Computed values

Mo (Im3̄m), randomly distributed substitutional I on Mo sites, N_defects/N_sites = 3.0/100, static ions, directional average by PBEsol + Kubo-Greenwood => residual electrical resistivity 26.7 μΩ·cm, ratio of residual resistivity ρ0 to defect content 8.9 μΩ cm per % of sites
Rh (Fm3̄m), randomly distributed substitutional Sn on Rh sites, N_defects/N_sites = 12.0/100, static ions, directional average by LDA + Kubo-Greenwood on PBEsol geometries => residual electrical resistivity 44.0 μΩ·cm, ratio of residual resistivity ρ0 to defect content 3.7 μΩ cm per % of sites
Cu (Fm3̄m), randomly distributed substitutional Pt on Cu sites, N_defects/N_sites = 2.9/100, static ions, directional average by r2SCAN + Kubo-Greenwood on PBEsol geometries (remark: spin-orbit coupling, which is left out, would probably raise it) => residual electrical resistivity 4.1 μΩ·cm, ratio of residual resistivity ρ0 to defect content 1.4 μΩ cm per % of sites
W (Im3̄m), randomly distributed substitutional I on W sites, N_defects/N_sites = 3.0/100, static ions, directional average by r2SCAN + Kubo-Greenwood on PBEsol geometries (remark: spin-orbit coupling, which is left out, would probably raise it) => residual electrical resistivity 32.4 μΩ·cm, ratio of residual resistivity ρ0 to defect content 11 μΩ cm per % of sites
Ti₃₆Al₂₄O₄₀ in the amorphous state, liquid-quenched, without atomic vibrations by r2SCAN + Kubo-Greenwood on PBEsol geometries (remark: this method missed its lab check on glasses; the true value may be far higher, owing to localization; its elements have begun to separate, so it may depend on the cell's size; not fully relaxed; a learned potential made the glass) => residual electrical resistivity 417 μΩ·cm
NiSi (Pnma), randomly distributed substitutional Al on Si sites, c = 3.1/100 per lattice site, or 6% relative to Si sites only, static ions, directional average by PBEsol + Kubo-Greenwood (remark: the extrapolation to zero broadening is over 20% unsure) => residual electrical resistivity 6.8 μΩ·cm, ratio of residual resistivity ρ0 to defect content 2.2 μΩ cm per % of sites